Computed values

| Formula | Symmetry | Theory | Result |
|---|---|---|---|
| Mn4FeZnN2 | P-6m2 | r2SCAN | electrons per atom (filled shells, N 2p) 4.3; band centre from the Fermi level (filled shells, N 2p) -5.91 eV |
| Ba3CeRu2O9 | P63/mmc | r2SCAN | electrons per atom (filled shells, Ru 4d) 5.9; band centre from the valence band top (filled shells, Ru 4d) -4.04 eV; electrons per atom (filled shells, O 2p) 4.9; band centre from the valence band top (filled shells, O 2p) -3.80 eV |
| Ba$_{2}$ZnV$_{2}$O$_{8}$ | P2$_{1}$/c | r2SCAN | electrons per atom (filled shells, Ba 5p) 5.9; band centre from the valence band top (filled shells, Ba 5p) -9.81 eV; electrons per atom (filled shells, Zn 3d) 9.9; band centre from the valence band top (filled shells, Zn 3d) -4.19 eV; electrons per atom (filled shells, V 3d) 3.0; band centre from the valence band top (filled shells, V 3d) -2.60 eV |
| Ba$_{6}$Pb$_{2}$NF | Fm$\bar{3}$m | r2SCAN+rVV10 | electrons per atom (filled shells, Ba 5p) 6.0; band centre from the Fermi level (filled shells, Ba 5p) -14.32 eV; electrons per atom (filled shells, Pb 6s) 1.8; band centre from the Fermi level (filled shells, Pb 6s) -7.89 eV; electrons per atom (filled shells, Pb 6p) 4.2; band centre from the Fermi level (filled shells, Pb 6p) -1.13 eV |
| BaRhBi | C2/m | r2SCAN+rVV10 | electrons per atom (filled shells, Ba 5p) 6.0; band centre from the Fermi level (filled shells, Ba 5p) -13.77 eV; electrons per atom (filled shells, Rh 4d) 8.7; band centre from the Fermi level (filled shells, Rh 4d) -1.99 eV; electrons per atom (filled shells, Bi 6s) 1.8; band centre from the Fermi level (filled shells, Bi 6s) -10.98 eV |
| LiV$_{4}$OF$_{11}$ | P1 | r2SCAN+U | electrons per atom (filled shells, V 3d) 3.0; band centre from the valence band top (filled shells, V 3d) -2.97 eV; electrons per atom (filled shells, O 2p) 4.9; band centre from the valence band top (filled shells, O 2p) -3.94 eV; electrons per atom (filled shells, F 2p) 5.6; band centre from the valence band top (filled shells, F 2p) -5.84 eV |
| Sr2NiZrO6 | Fm-3m | r2SCAN+U | electrons per atom (filled shells, Ni 3d) 7.9; band centre from the valence band top (filled shells, Ni 3d) -4.14 eV; electrons per atom (filled shells, Zr 4d) 1.9; band centre from the valence band top (filled shells, Zr 4d) -3.27 eV; electrons per atom (filled shells, O 2p) 5.0; band centre from the valence band top (filled shells, O 2p) -2.23 eV |
| yttrium manganese protactinium oxide YMn2PaO8 | C2, no. 5 | r2SCAN+U | electrons per atom (filled shells, Y 4d) 1.1; band centre from the valence band top (filled shells, Y 4d) -2.88 eV; electrons per atom (filled shells, Mn 3d) 4.8; band centre from the valence band top (filled shells, Mn 3d) -3.83 eV; electrons per atom (filled shells, Pa 6d) 1.5; band centre from the valence band top (filled shells, Pa 6d) -3.52 eV |
| La$_{2}$O$_{2}$(CN$_{2}$) | P$\bar{3}$m1 | r2SCAN | electrons per atom (filled shells, O 2p) 4.7; band centre from the valence band top (filled shells, O 2p) -1.65 eV; electrons per atom (filled shells, N 2p) 3.9; band centre from the valence band top (filled shells, N 2p) -2.58 eV |
| PtCuZnGa | F$\bar{4}$3m | r2SCAN | electrons per atom (filled shells, Pt 5d) 9.2; band centre from the Fermi level (filled shells, Pt 5d) -3.98 eV; electrons per atom (filled shells, Cu 3d) 9.8; band centre from the Fermi level (filled shells, Cu 3d) -3.45 eV; electrons per atom (filled shells, Zn 3d) 10; band centre from the Fermi level (filled shells, Zn 3d) -7.89 eV |
| MgSb$_{3}$ | Cmcm | r2SCAN+rVV10 | electrons per atom (filled shells, Sb 5s) 1.8; band centre from the Fermi level (filled shells, Sb 5s) -8.94 eV; electrons per atom (filled shells, Sb 5p) 3.6; band centre from the Fermi level (filled shells, Sb 5p) -2.57 eV |
| Sn$_{6}$As$_{5}$ | C2/m | r2SCAN+rVV10 | electrons per atom (filled shells, Sn 5s) 1.6; band centre from the Fermi level (filled shells, Sn 5s) -6.50 eV; electrons per atom (filled shells, Sn 5p) 2.1; electrons per atom (filled shells, As 4s) 1.7; band centre from the Fermi level (filled shells, As 4s) -10.86 eV; electrons per atom (filled shells, As 4p) 3.6 |
| Sr$_{2}$MnPtO$_{6}$ | I4/m | r2SCAN+U | electrons per atom (filled shells, Mn 3d) 4.8; band centre from the Fermi level (filled shells, Mn 3d) -4.34 eV; electrons per atom (filled shells, Pt 5d) 7.5; band centre from the Fermi level (filled shells, Pt 5d) -4.21 eV; electrons per atom (filled shells, O 2p) 5.1; band centre from the Fermi level (filled shells, O 2p) -3.03 eV |
| AuGe$_{2}$Se$_{2}$ | C2/m | r2SCAN+rVV10 | electrons per atom (filled shells, Au 5d) 9.6; band centre from the Fermi level (filled shells, Au 5d) -4.45 eV; electrons per atom (filled shells, Ge 4s) 1.6; band centre from the Fermi level (filled shells, Ge 4s) -8.17 eV; electrons per atom (filled shells, Ge 4p) 2.4; electrons per atom (filled shells, Se 4p) 4.3 |
| Ni(NH3)2Br2 | C2/m | r2SCAN+U+rVV10 | electrons per atom (filled shells, Ni 3d) 8.3; band centre from the valence band top (filled shells, Ni 3d) -3.00 eV; electrons per atom (filled shells, N 2p) 4.3; band centre from the valence band top (filled shells, N 2p) -5.70 eV; electrons per atom (filled shells, H 1s) 0.5; band centre from the valence band top (filled shells, H 1s) -6.85 eV |
| Rh$_{2}$PdSi$_{2}$ | P4/mbm | r2SCAN | electrons per atom (filled shells, Rh 4d) 8.4; band centre from the Fermi level (filled shells, Rh 4d) -3.44 eV; electrons per atom (filled shells, Pd 4d) 9.4; band centre from the Fermi level (filled shells, Pd 4d) -2.90 eV; electrons per atom (filled shells, Si 3p) 2.7; band centre from the Fermi level (filled shells, Si 3p) -4.88 eV |